Simulation summary

At the HSE06 + SOC level, p-type carriers in Ca<sub>2</sub>MgMoO<sub>6</sub> (#14) (remark: The holes are so heavy that they may hop rather than move in bands, which the calculation assumes) shows a S at carrier concentration 1e+18 cm⁻³ and T = 600 K of 880 μV K⁻¹, a S at carrier concentration 1e+19 cm⁻³ and T = 600 K of 682 μV K⁻¹, a S at carrier concentration 1e+20 cm⁻³ and T = 600 K of 484 μV K⁻¹ and a S at carrier concentration 1e+21 cm⁻³ and T = 600 K of 290 μV K⁻¹. According to r2SCAN + SOC, electrons in AgBiP2S6 (P-1) (remark: The undoped crystal's own electrons and holes change the coefficient by 10 μV/K or more up to 10¹⁸ per cm³ at 900 K, and the second set's often at heavier doping and lower temperature too. Those values hang on the gap, and on giving electrons and holes the same relaxation time. r2SCAN usually makes a gap too narrow. HSE06 gives these bands a gap of 1.56 eV) has a S at carrier concentration 1e+18 cm⁻³ and T = 600 K of -531 μV K⁻¹, a S at carrier concentration 1e+19 cm⁻³ and T = 600 K of -335 μV K⁻¹, a S at carrier concentration 1e+20 cm⁻³ and T = 600 K of -158 μV K⁻¹ and a S at carrier concentration 1e+21 cm⁻³ and T = 600 K of -38 μV K⁻¹. According to HSE06 + SOC, electrons in CaAg2SnS4 (I-42m) has a S at carrier concentration 1e+18 cm⁻³ and T = 600 K of -422 μV K⁻¹, a S at carrier concentration 1e+19 cm⁻³ and T = 600 K of -230 μV K⁻¹ and a S at carrier concentration 1e+20 cm⁻³ and T = 600 K of -82 μV K⁻¹. At the HSE06 + SOC level, electrons in CsMgAsO4·6H2O (F-43m) shows a S at carrier concentration 1e+18 cm⁻³ and T = 600 K of -495 μV K⁻¹, a S at carrier concentration 1e+19 cm⁻³ and T = 600 K of -299 μV K⁻¹ and a S at carrier concentration 1e+20 cm⁻³ and T = 600 K of -125 μV K⁻¹. At the r2SCAN + SOC level, conduction-band electrons in CaNb<sub>2</sub>O<sub>3</sub>(PO<sub>4</sub>)<sub>2</sub> (#15) shows a S at carrier concentration 1e+18 cm⁻³ and T = 600 K of -744 μV K⁻¹, a S at carrier concentration 1e+19 cm⁻³ and T = 600 K of -545 μV K⁻¹, a S at carrier concentration 1e+20 cm⁻³ and T = 600 K of -347 μV K⁻¹ and a S at carrier concentration 1e+21 cm⁻³ and T = 600 K of -153 μV K⁻¹. At the HSE06 + SOC level, p-type carriers in defect chalcopyrite ZnAl<sub>2</sub>Te<sub>4</sub> shows a S at carrier concentration 1e+18 cm⁻³ and T = 600 K of 595 μV K⁻¹, a S at carrier concentration 1e+19 cm⁻³ and T = 600 K of 398 μV K⁻¹, a S at carrier concentration 1e+20 cm⁻³ and T = 600 K of 212 μV K⁻¹ and a S at carrier concentration 1e+21 cm⁻³ and T = 600 K of 78 μV K⁻¹. According to r2SCAN + SOC, conduction-band electrons in InNbO<sub>4</sub> (#12) has a S at carrier concentration 1e+18 cm⁻³ and T = 600 K of -780 μV K⁻¹, a S at carrier concentration 1e+19 cm⁻³ and T = 600 K of -582 μV K⁻¹, a S at carrier concentration 1e+20 cm⁻³ and T = 600 K of -383 μV K⁻¹ and a S at carrier concentration 1e+21 cm⁻³ and T = 600 K of -184 μV K⁻¹. According to r2SCAN + SOC, conduction-band electrons in Cs<sub>2</sub>Li<sub>2</sub>TiO<sub>4</sub> (#2) has a S at carrier concentration 1e+18 cm⁻³ and T = 600 K of -540 μV K⁻¹, a S at carrier concentration 1e+19 cm⁻³ and T = 600 K of -344 μV K⁻¹, a S at carrier concentration 1e+20 cm⁻³ and T = 600 K of -162 μV K⁻¹ and a S at carrier concentration 1e+21 cm⁻³ and T = 600 K of -46 μV K⁻¹. At the HSE06 hybrid DFT level, p-type carriers in Er<sub>2</sub>O<sub>2</sub>Se (#164) shows a S at carrier concentration 1e+18 cm⁻³ and T = 600 K of 653 μV K⁻¹, a S at carrier concentration 1e+19 cm⁻³ and T = 600 K of 455 μV K⁻¹, a S at carrier concentration 1e+20 cm⁻³ and T = 600 K of 260 μV K⁻¹ and a S at carrier concentration 1e+21 cm⁻³ and T = 600 K of 84 μV K⁻¹. At the HSE06 + SOC level, electrons in Li3TaO4 (P2/c) shows a S at carrier concentration 1e+18 cm⁻³ and T = 600 K of -722 μV K⁻¹, a S at carrier concentration 1e+19 cm⁻³ and T = 600 K of -525 μV K⁻¹, a S at carrier concentration 1e+20 cm⁻³ and T = 600 K of -331 μV K⁻¹ and a S at carrier concentration 1e+21 cm⁻³ and T = 600 K of -157 μV K⁻¹. At the r2SCAN + SOC level, p-type carriers in Mo<sub>2</sub>SeS<sub>3</sub> (#187) (remark: The undoped crystal's own electrons and holes change the coefficient by 10 μV/K or more up to 10¹⁹ per cm³ at 900 K, and the second set's often at heavier doping and lower temperature too. Those values hang on the gap, and on giving electrons and holes the same relaxation time. r2SCAN usually makes a gap too narrow) shows a S at carrier concentration 1e+18 cm⁻³ and T = 600 K of 602 μV K⁻¹, a S at carrier concentration 1e+19 cm⁻³ and T = 600 K of 408 μV K⁻¹, a S at carrier concentration 1e+20 cm⁻³ and T = 600 K of 217 μV K⁻¹ and a S at carrier concentration 1e+21 cm⁻³ and T = 600 K of 78 μV K⁻¹. At the r2SCAN + SOC level, p-type carriers in C<sub>16</sub>H<sub>14</sub>CdN<sub>6</sub>S<sub>4</sub> (#2) (remark: The holes are so heavy that they may hop rather than move in bands, which the calculation assumes) shows a S at carrier concentration 1e+18 cm⁻³ and T = 600 K of 784 μV K⁻¹, a S at carrier concentration 1e+19 cm⁻³ and T = 600 K of 586 μV K⁻¹, a S at carrier concentration 1e+20 cm⁻³ and T = 600 K of 387 μV K⁻¹ and a S at carrier concentration 1e+21 cm⁻³ and T = 600 K of 190 μV K⁻¹. At the HSE06 + SOC level, p-type carriers in Zr<sub>2</sub>NiP<sub>2</sub> (#194) shows a S at carrier concentration 1e+18 cm⁻³ and T = 600 K of -16 μV K⁻¹, a S at carrier concentration 1e+19 cm⁻³ and T = 600 K of -16 μV K⁻¹, a S at carrier concentration 1e+20 cm⁻³ and T = 600 K of -14 μV K⁻¹ and a S at carrier concentration 1e+21 cm⁻³ and T = 600 K of 0 μV K⁻¹. According to HSE06 + SOC, electrons in Ag2ZnSnTe3S (Cm) has a S at carrier concentration 1e+18 cm⁻³ and T = 600 K of -329 μV K⁻¹, a S at carrier concentration 1e+19 cm⁻³ and T = 600 K of -198 μV K⁻¹ and a S at carrier concentration 1e+20 cm⁻³ and T = 600 K of -108 μV K⁻¹. According to HSE06 + SOC, electrons in BiAsTeSe2 (R3m) has a S at carrier concentration 1e+18 cm⁻³ and T = 600 K of -220 μV K⁻¹, a S at carrier concentration 1e+19 cm⁻³ and T = 600 K of -171 μV K⁻¹ and a S at carrier concentration 1e+20 cm⁻³ and T = 600 K of -93 μV K⁻¹. According to r2SCAN + SOC, conduction-band electrons in Na<sub>4</sub>MgSi<sub>2</sub>Se<sub>6</sub> (#5) has a S at carrier concentration 1e+18 cm⁻³ and T = 600 K of -659 μV K⁻¹, a S at carrier concentration 1e+19 cm⁻³ and T = 600 K of -461 μV K⁻¹, a S at carrier concentration 1e+20 cm⁻³ and T = 600 K of -270 μV K⁻¹ and a S at carrier concentration 1e+21 cm⁻³ and T = 600 K of -104 μV K⁻¹. At the HSE06 + SOC level, holes in MgZnTeSe (R3m) shows a S at carrier concentration 1e+18 cm⁻³ and T = 600 K of 520 μV K⁻¹, a S at carrier concentration 1e+19 cm⁻³ and T = 600 K of 325 μV K⁻¹, a S at carrier concentration 1e+20 cm⁻³ and T = 600 K of 144 μV K⁻¹ and a S at carrier concentration 1e+21 cm⁻³ and T = 600 K of 46 μV K⁻¹. At the r2SCAN + SOC level, conduction-band electrons in zircon LuVO<sub>4</sub> shows a S at carrier concentration 1e+18 cm⁻³ and T = 600 K of -609 μV K⁻¹, a S at carrier concentration 1e+19 cm⁻³ and T = 600 K of -412 μV K⁻¹, a S at carrier concentration 1e+20 cm⁻³ and T = 600 K of -221 μV K⁻¹ and a S at carrier concentration 1e+21 cm⁻³ and T = 600 K of -74 μV K⁻¹. At the r2SCAN + SOC level, p-type carriers in HgCd<sub>2</sub>Se<sub>3</sub> (#9) (remark: The undoped crystal's own electrons and holes change the coefficient by 10 μV/K or more up to 10¹⁸ per cm³ at 600 K and up to 10¹⁹ at 900 K, and the second set's often at heavier doping and lower temperature too. Those values, of which some even have their sign reversed, hang on the gap, and on giving electrons and holes the same relaxation time. r2SCAN usually makes a gap too narrow. HSE06 gives these bands a gap of 0.81 eV) shows a S at carrier concentration 1e+18 cm⁻³ and T = 600 K of 205 μV K⁻¹, a S at carrier concentration 1e+19 cm⁻³ and T = 600 K of 401 μV K⁻¹, a S at carrier concentration 1e+20 cm⁻³ and T = 600 K of 222 μV K⁻¹ and a S at carrier concentration 1e+21 cm⁻³ and T = 600 K of 93 μV K⁻¹. According to HSE06 + SOC, electrons in Li2B2Se5 (C2/c) has a S at carrier concentration 1e+18 cm⁻³ and T = 600 K of -566 μV K⁻¹, a S at carrier concentration 1e+19 cm⁻³ and T = 600 K of -368 μV K⁻¹, a S at carrier concentration 1e+20 cm⁻³ and T = 600 K of -182 μV K⁻¹ and a S at carrier concentration 1e+21 cm⁻³ and T = 600 K of -50 μV K⁻¹. According to r2SCAN + SOC, electrons in InGaS3 (Cmc21) has a S at carrier concentration 1e+18 cm⁻³ and T = 600 K of -419 μV K⁻¹, a S at carrier concentration 1e+19 cm⁻³ and T = 600 K of -231 μV K⁻¹, a S at carrier concentration 1e+20 cm⁻³ and T = 600 K of -116 μV K⁻¹ and a S at carrier concentration 1e+21 cm⁻³ and T = 600 K of -89 μV K⁻¹. According to HSE06 + SOC, p-type carriers in Bi<sub>2</sub>OF<sub>4</sub> (#15) has a S at carrier concentration 1e+18 cm⁻³ and T = 600 K of 774 μV K⁻¹, a S at carrier concentration 1e+19 cm⁻³ and T = 600 K of 576 μV K⁻¹, a S at carrier concentration 1e+20 cm⁻³ and T = 600 K of 378 μV K⁻¹ and a S at carrier concentration 1e+21 cm⁻³ and T = 600 K of 182 μV K⁻¹. At the r2SCAN + SOC level, conduction-band electrons in Cu<sub>2</sub>MgSiSeS<sub>3</sub> (#8) shows a S at carrier concentration 1e+18 cm⁻³ and T = 600 K of -419 μV K⁻¹, a S at carrier concentration 1e+19 cm⁻³ and T = 600 K of -230 μV K⁻¹, a S at carrier concentration 1e+20 cm⁻³ and T = 600 K of -106 μV K⁻¹ and a S at carrier concentration 1e+21 cm⁻³ and T = 600 K of -101 μV K⁻¹. At the r2SCAN + SOC level, electrons in Ba2Ca3Bi4 (P21/c) (remark: The undoped crystal's own electrons and holes change the coefficient by 10 μV/K or more up to 10¹⁸ per cm³ at 300 K, up to 10²⁰ at 600 K and up to 10²⁰ at 900 K, and the second set's often at heavier doping and lower temperature too. Those values, of which some even have their sign reversed, hang on the gap, and on giving electrons and holes the same relaxation time. r2SCAN usually makes a gap too narrow. HSE06 gives these bands a gap of 0.31 eV) shows a S at carrier concentration 1e+18 cm⁻³ and T = 600 K of 149 μV K⁻¹, a S at carrier concentration 1e+19 cm⁻³ and T = 600 K of 80 μV K⁻¹, a S at carrier concentration 1e+20 cm⁻³ and T = 600 K of -250 μV K⁻¹ and a S at carrier concentration 1e+21 cm⁻³ and T = 600 K of -133 μV K⁻¹. At the HSE06 + SOC level, p-type carriers in 15R-SiC (#160) shows a S at carrier concentration 1e+21 cm⁻³ and T = 600 K of 113 μV K⁻¹. According to HSE06 + SOC, conduction-band electrons in Lu<sub>2</sub>Hf<sub>2</sub>O<sub>7</sub> (#12) has a S at carrier concentration 1e+18 cm⁻³ and T = 600 K of -484 μV K⁻¹, a S at carrier concentration 1e+19 cm⁻³ and T = 600 K of -288 μV K⁻¹ and a S at carrier concentration 1e+20 cm⁻³ and T = 600 K of -117 μV K⁻¹. At the r2SCAN + SOC level, p-type carriers in Sr<sub>2</sub>SnS<sub>4</sub> (#40) shows a S at carrier concentration 1e+18 cm⁻³ and T = 600 K of 747 μV K⁻¹, a S at carrier concentration 1e+19 cm⁻³ and T = 600 K of 549 μV K⁻¹, a S at carrier concentration 1e+20 cm⁻³ and T = 600 K of 351 μV K⁻¹ and a S at carrier concentration 1e+21 cm⁻³ and T = 600 K of 158 μV K⁻¹. According to r2SCAN + SOC, holes in Ba5Bi2O2 (P4/mmm) (remark: The undoped crystal's own electrons and holes change the coefficient by 10 μV/K or more up to 10¹⁸ per cm³ at 300 K, up to 10¹⁹ at 600 K and up to 10¹⁹ at 900 K, and the second set's often at heavier doping and lower temperature too. Those values hang on the gap, and on giving electrons and holes the same relaxation time. r2SCAN usually makes a gap too narrow. HSE06 gives these bands a gap of 0.16 eV) has a S at carrier concentration 1e+18 cm⁻³ and T = 600 K of 28 μV K⁻¹, a S at carrier concentration 1e+19 cm⁻³ and T = 600 K of 123 μV K⁻¹ and a S at carrier concentration 1e+20 cm⁻³ and T = 600 K of 97 μV K⁻¹. At the HSE06 + SOC level, p-type carriers in alpha-KYW<sub>2</sub>O<sub>8</sub> (remark: The holes are so heavy that they may hop rather than move in bands, which the calculation assumes) shows a S at carrier concentration 1e+18 cm⁻³ and T = 600 K of 800 μV K⁻¹, a S at carrier concentration 1e+19 cm⁻³ and T = 600 K of 602 μV K⁻¹, a S at carrier concentration 1e+20 cm⁻³ and T = 600 K of 403 μV K⁻¹ and a S at carrier concentration 1e+21 cm⁻³ and T = 600 K of 206 μV K⁻¹. According to HSE06 + SOC, p-type carriers in ZnGaAlSe<sub>4</sub> (#82) has a S at carrier concentration 1e+18 cm⁻³ and T = 600 K of 666 μV K⁻¹, a S at carrier concentration 1e+19 cm⁻³ and T = 600 K of 469 μV K⁻¹, a S at carrier concentration 1e+20 cm⁻³ and T = 600 K of 280 μV K⁻¹ and a S at carrier concentration 1e+21 cm⁻³ and T = 600 K of 125 μV K⁻¹. According to r2SCAN + SOC, conduction-band electrons in Li<sub>2</sub>Sr<sub>6</sub>Cr<sub>2</sub>ON<sub>8</sub> (#2) has a S at carrier concentration 1e+18 cm⁻³ and T = 600 K of -714 μV K⁻¹, a S at carrier concentration 1e+19 cm⁻³ and T = 600 K of -516 μV K⁻¹, a S at carrier concentration 1e+20 cm⁻³ and T = 600 K of -320 μV K⁻¹ and a S at carrier concentration 1e+21 cm⁻³ and T = 600 K of -141 μV K⁻¹. At the HSE06 + SOC level, p-type carriers in AgBiZnO<sub>4</sub> (#74) shows a S at carrier concentration 1e+18 cm⁻³ and T = 600 K of -256 μV K⁻¹, a S at carrier concentration 1e+19 cm⁻³ and T = 600 K of -122 μV K⁻¹, a S at carrier concentration 1e+20 cm⁻³ and T = 600 K of 394 μV K⁻¹ and a S at carrier concentration 1e+21 cm⁻³ and T = 600 K of 233 μV K⁻¹.